First-principles data

Task: estimate the HSE12 result for the BaNi2Si (10-10) surface [P6_3/mmc, No. 194] (13.9-Å-thick slab).
Answer: theoretical band gap 0.0 eV

Q: What does HSE give for a Si substitutional on P in PNO [I2_12_12_1, No. 24] (1 out of 12)?
A: The theoretical widest gap near the Fermi level is 5.533 eV, the theoretical gap between filled and empty levels is 1.368 eV, the net spin moment of the cell is 1 μB and the largest spin moment on one atom is 0.317 μB.

Q: What does HSE give for the Ti5Ta (10-10) surface [P-62m, No. 189] (17.4-Å-thick slab)?
A: The density of states within about 0.2 eV of the Fermi level is 0.785 states/eV per atom.

Task: estimate the BEEF-vdW result for a neutral Te vacancy (site 2 of 4) in MgCd6Se3Te4 [R3m] (42-atom cell).
Answer: theoretical widest gap near the Fermi level 0.664 eV and theoretical gap between filled and empty levels 0.664 eV

Q: What does r²SCAN give for the (100) surface of Cs2N3Br [P4/mbm] (6.3 Å film)?
A: The theoretical smallest direct gap is 4.533 eV.

Q: What does sX-LDA give for the AgAs2 (001) surface [P2_1/c, No. 14] (11.6-Å-thick slab) (remark: doubtful: it includes the strain energy of another functional's geometry)?
A: The surface energy is 1.0 J/m2.

Task: estimate the DFT-LDA result for a Sn substitutional on Pd (site 1 of 4) in keithconnite (Pd20Te7) (1 out of 20).
Answer: density of states within about 0.4 eV of the Fermi level 0.496 states/eV per atom

Q: What does vdW-DF2 give for the PtPd2Cu (110) surface [Cmcm, No. 63] (10.8-Å-thick slab) (remark: doubtful: it includes the strain energy of another functional's geometry)?
A: The surface energy is 1.2 J/m2.